{"formula": "In2AlN3", "sg": "P6_3mc", "case": "Ge substituting for Al, 1 in 8", "xc": "r2SCAN", "a [Å]": 3.394, "c [Å]": 16.75, "mean dopant–neighbour distance over the 4 closest atoms [Å]": 1.982, "per-atom volume change ΔV/V0 [%]": 0.720}
{"formula": "wurtz-stannite Cu2HgSiS4", "case": "Cr substituting for Si, 1 in 4", "xc": "r2SCAN", "a [Å]": 7.624, "lattice parameter b [Å]": 6.461, "c [Å]": 6.273, "mean dopant–neighbour distance over the 4 closest atoms [Å]": 2.219, "per-atom volume change ΔV/V0 [%]": 0.503}
{"formula": "ilmenite-type ZnSnO3", "case": "Rh substituting for Zn, 1 in 8", "xc": "r2SCAN", "a [Å]": 5.321, "c [Å]": 14.07, "per-atom volume change ΔV/V0 [%]": 0.862}
{"formula": "Sc2C", "sg": "P-3m1", "case": "Sb substituting for Sc, 1 in 18", "xc": "r2SCAN", "a [Å]": 3.324, "c [Å]": 5.589, "mean dopant–neighbour distance over the 3 closest atoms [Å]": 2.574, "per-atom volume change ΔV/V0 [%]": -1.212}
{"formula": "NbIr", "sg": "P4/mmm", "case": "Rh substituting for Nb, 12.5% Rh", "xc": "r2SCAN", "a [Å]": 2.851, "c [Å]": 3.852, "mean dopant–neighbour distance over the 12 closest atoms [Å]": 2.765, "per-atom volume change ΔV/V0 [%]": -1.143}
{"formula": "Ge3Bi2S6", "sg": "Cm", "xc": "r²SCAN+rVV10", "a [Å]": 6.600, "lattice parameter b [Å]": 3.811, "c [Å]": 20.22}
{"formula": "Ba3SrMg8", "sg": "R3m", "xc": "PBEsol", "a [Å]": 6.500, "c [Å]": 31.64}
{"formula": "TiCoNiGa", "sg": "F-43m", "xc": "PBEsol", "a [Å]": 5.782, "density [g/cm³]": 8.084, "average distance from each atom to its closest neighbor [Å]": 2.504, "shortest interatomic distance d_min [Å]": 2.504}